Calculated properties

bare Ir(111), ordered monolayer of the carboxylic acid C7H5F9O2 (R-COOH → RCOO* + ½ H2, R = 1H,1H,2H,2H-perfluorohexyl), 2.62 molecules per nm², 1 per cell by r2SCAN+rVV10 on rev-vdW-DF2 geometries (remark: this kind of calculation missed its lab check; such changes were mostly too negative) => change in work function on coating -1.20 eV
pristine platinum (111) substrate, surface Pt atom (bonded to 2 H and 9 Pt; 0.1 Å above the adsorbate-free surface's top heavy atom) beside the adsorbed product of the step H2 → H* + H* (H2 dissociates at a bond to H), coverage 0.94 per nm² by r2SCAN+rVV10 (remark: the program warned about the relaxation's electronic state; the product may have lower forms) => bond length Pt-H 1.86 Å, shortest bond length Pt-Pt 2.76 Å, longest bond length Pt-Pt 2.88 Å
zinc-blende boron nitride, Cr_B, charge +1, spin 1, about Td symmetry, nucleus: Cr with 4 N at 1.77 Å, part of the defect and with the most spin by hybrid DFT (HSE06) (remark: transition-metal guests' couplings missed their lab check; the orbital term is left out, and may be large) => principal ⁵³Cr hyperfine value (smallest in size) 14.0 MHz, principal ⁵³Cr hyperfine value (middle in size) 14.0 MHz, principal ⁵³Cr hyperfine value (largest in size) 14.0 MHz, core-polarization part of the isotropic ⁵³Cr hyperfine coupling 53.8 MHz
the reaction HCl* → Cl* + H* on Si/Ti-terminated Ti5Si3(0001) by optB88-vdW//rev-vdW-DF2 (remark: the same calculation in rev-vdW-DF2 missed its lab check; the program warned about an electronic state; the saddle is mainly another motion than the bond's breaking) => activation barrier from the adsorbed reactant 0.01 eV, energy of the transition state relative to the gas-phase reactant -0.48 eV
monoclinic zirconia, Si_Zr-Mg_Zr associate, charge -1, spin 1/2, about C1 symmetry, nucleus: Zr with 7 O at 2.09 to 2.19 Å, 2.09 Å from the atom with the most spin by hybrid DFT (HSE06) (remark: this charge is never the stable one) => quadrupole coupling eQVzz/h of ⁹¹Zr -34.0 MHz, field-gradient asymmetry η 0.42, net spin on the atom (in its Voronoi cell) -0.018 electrons, net s spin on the atom (in its PAW sphere) -0.003 electrons, net p spin on the atom (in its PAW sphere) -0.001 electrons, net d spin on the atom (in its PAW sphere) -0.014 electrons
Mg diffusion along the (11-22)[1-100] symmetric tilt grain boundary in hcp Ru by DFT (PBEsol) (remark: the same calculation in r2SCAN missed its lab check) => migration barrier of the pair of substitutional Mg and a vacancy on Ru sites (along [1-100]) 2.37 eV, migration barrier of the pair of substitutional Mg and a vacancy on Ru sites (along [11-2-3]) 1.80 eV
atomic H adsorbed on Al-terminated θ-CuAl2(001) precovered with 13.7 H per nm², 1.83 nm² cell by r2SCAN+rVV10//rev-vdW-DF2 (remark: the same calculation in rev-vdW-DF2 missed its lab check on clean surfaces; the surface itself rearranges; may include a further rebuilding of the surface) => formation energy (against H2(g)) -0.14 eV
pristine Mo(110) slab, band of the C-H stretch of CH3 bonded to three Mo (the 2nd highest in wavenumber of 3 such; one mode per cell) at the reacting site after the step InMe3 → InMe2* + Me*, 1.1 nm² cell by r2SCAN+rVV10 (remark: not checked against measurements; the product may have lower forms) => infrared intensity (per cell, field normal to the surface) 0.1 km/mol
wurtzite ZnS with Ca on 33.3% of the cation sites, stress-free, one quasi-random Zn32Ca16S48 cell, uniform polarization reversal through the layered hexagonal structure by DFT (LDA) (remark: not checked against measurements) => switching barrier 149.9 meV per formula unit, energy of the reversed state relative to the start, with the dopants left in place 4.6 meV per formula unit, spontaneous polarization (half the charge switched along c) 53.3 μC/cm²
aqueous [Ga(C₂O₄)₂(H₂O)₂]⁻ + C₂O₄²⁻ ⇌ [Ga(C₂O₄)₃]³⁻ + 2 H₂O, ligand, in any protonation state: oxalate by ωB97M-V/SMD//B3LYP-D4 with 12 explicit outer waters (remark: this method missed its lab check; the method's mean absolute error on like measurements is 2.5 log units) => log10 of the binding constant at 25 °C 4.7, standard Gibbs energy of reaction at 25 °C -26.9 kJ/mol
the reaction CH3OH* → CH3* + OH* on Hf/N-terminated HfN(100) by r2SCAN+rVV10//rev-vdW-DF2 (remark: not checked against measurements) => reaction energy (each species adsorbed separately) -2.45 eV
cubic indium phosphide in F4̄3m, P_In-C_P associate, charge -1, C3v symmetry, local vibrational mode: the 4th highest of 6, in a phonon gap by DFT (r2SCAN) => share of the mode's kinetic energy (on an In 2.34 Å from the defect's C, the 2nd highest in share of 3 such) 0.03, share of the mode's kinetic energy (on an In 2.34 Å from the defect's C, the 3rd highest in share of 3 such) 0.03, angle of the motion from a ⟨111⟩ direction (for the defect's P) 1 degrees
CoSi2 in Fm-3m, In migration by the interstitial mechanism by PBEsol on r2SCAN geometries (remark: not checked against measurements) => migration barrier (in all three dimensions) 2.53 eV, solution energy at the highest saddle (against bulk In) 5.71 eV, energy of the true interstitial above the lowest form, where it takes a host atom's site 1.43 eV, migration barrier as a true interstitial, never resting on a host atom's site 2.71 eV
a 5-atom Mg cluster on bare β-Mo2N(001), lowest flat-lying form by DFT (PBEsol) => shortest Mg-Mg distance within the cluster 3.01 Å, shortest distance to a surface N atom 2.11 Å, net Bader charge on the cluster 4.98 e, net Hirshfeld spin moment on the cluster 0.0 μB, adhesion energy against the free cluster frozen in this shape (positive if bound) 9.70 eV
reaction Ni(dmap)2* → Ni(CH3N(CH3)CH2C(CH3)O)(dmap)* + H* on Ni/Si-terminated NiSi(111) precovered with 3.9 I per nm², 1.54 nm² cell, dmap: 1-dimethylamino-2-propoxide by harmonic transition-state theory on RPBE//rev-vdW-DF2 (remark: the saddle has no imaginary mode on a rigid slab; may be too fast, as any rise to the separated fragments isn't counted) => log10 of the forward rate constant in s⁻¹ (200 °C) -8.7, log10 of the forward rate constant in s⁻¹ (300 °C) -4.8, log10 of the forward rate constant in s⁻¹ (400 °C) -2.0
zinc-blende ZnSe in F4̄3m, Seᵢ, charge 0, atom: Zn with 4 Se at 2.42 to 2.49 Å, 2.5 Å from the defect by PBEsol ΔSCF on r2SCAN geometries (remark: such values missed their lab check, which had only other elements) => core-level Zn 2p binding-energy shift (relative to the perfect crystal) -0.11 eV
H₃PO₄ attack on a Ga(OH)₂(H₂O)-PH₂ cluster representing GaP with Ga–P bond rupture in aqueous medium, no further explicit waters, etchant at 1 mol/L, a path on which the metal first binds the new group by ωB97M-V/C-PCM//B3LYP-D4 (remark: this method missed its lab check; the change with temperature is unreliable; the metal has fewer neighbors than in many solids, so may react far more easily than its film; the metal may hold too few waters; ωB97M-V's barriers on metals are below measured ones) => log10 of the Eyring rate per bond in s⁻¹ (80 °C, 1 mol/L of etchant) 4.5, log10 of the Eyring rate per bond in s⁻¹ (160 °C, 1 mol/L of etchant) 6.1
otherwise clean 2×1 surface of fully strained Si₀.₅Ge₀.₅(001) on Si, in-plane strain −2.0%, reaction SnH2* → SnH* + H* (decomposition of an adsorbed fragment; the group's H moves to a surface Ge atom that is bonded to its site) bridging neighbouring atoms of two dimers in one row (Si and Si), 2.36 nm² cell by r2SCAN+rVV10 (remark: not checked against measurements; a state with two lone dangling bonds may have a lower, spin-polarized form; one random arrangement of the alloy) => reaction energy -0.19 eV
hydroxylated α-Al₂O₃(0001) with a bridging OH density of 15.3 nm⁻², band of the antisymmetric Ru-C stretch of CH bonded to two C and Ru (2 modes per cell) at the reacting site after the step O-H* + RuCp2 → O-Ru(C5H5)* + CpH, 1.4 nm² cell by r2SCAN+rVV10 (remark: such values missed their lab check in r2SCAN+rVV10; the product may have lower forms; less sure, as it couples to atoms that were held) => harmonic wavenumber of the band's lowest mode 448 cm-1, harmonic wavenumber of the band's highest mode 467 cm-1
Al in Fm-3m, solute Cu on the (111) surface, unreconstructed, with the B step (close-packed, with a triangular microfacet), on the vicinal (332) surface with terraces 13.1 Å wide, one Cu per 8.5 Å of step, with Cu as an adatom on the terrace, in an hcp hollow by DFT (PBEsol) (remark: converged only to about 0.04 eV) => change in the work function from the clean surface's -0.06 eV
H_i near the a-SiO₂/1L-MoS₂ interface, 0.4 Å into the monolayer MoS2 from interface 2, bonded to 1 O at charge +1, bonded to 1 S at charge -1 by HISS (remark: one site in one model; includes a wider rearrangement of the stack; the same calculation in HSE06 missed its lab check) => effective correlation energy U (charge 0) -0.14 eV
bare Ti(0001), surface Ti atom (bonded to 9 Ti, and to C and Co of the adsorbate; 0.2 Å above the adsorbate-free surface's top heavy atom) beside the adsorbed product of the step CoCp(CO)2 → Co(C5H5)(CO)* + CO*, coverage 0.84 per nm² by r2SCAN+rVV10 (remark: the product may have lower forms) => shortest bond length Ti-Ti 2.72 Å, longest bond length Ti-Ti 3.09 Å, bond length Ti-C (to the adsorbate) 2.68 Å, bond length Ti-Co (to the adsorbate) 2.98 Å
α-cristobalite SiO2(101) with 4.9 single silanols per nm², band of the bend of OH bonded to Si (mixed with the Si-O stretch of OH bonded to Si; motion of the slab's own bonds; the higher in wavenumber of 2 such; 2 modes per cell) at the reacting site before the step Al-O-H* + HfCl4 → Al-O-HfCl3* + HCl (earlier: AlMe3 monomer binds at O-H and loses Me as CH4, then H2O replaces the grafted group's Me with OH, releasing CH4 (twice)), 1.6 nm² cell by rev-vdW-DF2 (remark: not checked against measurements) => infrared intensity (per cell, field normal to the surface) 10 km/mol
aluminum nitride in P6₃mc, ordered alloy formed by replacing 1 out of every 8 Al atoms with C, wurtzite structure, neutral Al7CN8 cell of symmetry Cm by DFT (PBEsol) => mean lattice constant a (of the host's cell) 3.107 Å, mean lattice constant b (of the host's cell) 3.059 Å, mean lattice constant c (of the host's cell) 4.884 Å, mean cell angle β (of the host's cell) 87.92 degrees, mean cell angle γ (of the host's cell) 119.49 degrees